First-principles data

Calculations on TiWAs2 (space group Pmc21) with r²SCAN yield a density of states within about 0.2 eV of the Fermi energy of 0.389 states/eV per atom.
Calculations on W2Cr3N5 (space group P-6m2) with GGA-PBEsol yield a density of states within about 0.2 eV of the Fermi energy of 0.763 states/eV per atom.